First-principles data

Crystal  Symmetry  Functional  Result
Sr₂CaY₂Fe₂Nb₂As₂N₆S (0 0 1) surface  I4/mmm  r2SCAN meta-GGA  E_surf 0.51 J/m^2
Lu₂WRu₆Sn₃ (1 0 0) surface  Immm  r2SCAN meta-GGA  work function φ 4.16 eV
BaCu3PSe5  P-1  r2SCAN meta-GGA  theoretical smallest direct band-gap energy Eg,dir 0.36 eV
Re₄Os₅B  P3̄m1  r2SCAN meta-GGA  ΔEf -0.13 eV atom⁻¹
TiTeF₈  I4̄  r2SCAN+rVV10  net magnetic moment μ 0.00 μ_B/atom
AlC  R3̄m  r2SCAN+rVV10  ΔEf -0.09 eV atom⁻¹
CrSeI  P3m1  r2SCAN+rVV10 fit to orders, Monte Carlo  ordering temperature from exchange parameters fitted to different magnetic orderings 249 K
MnRh2S4  Fd-3m  r2SCAN+rVV10  net magnetic moment μ 0.00 μ_B/atom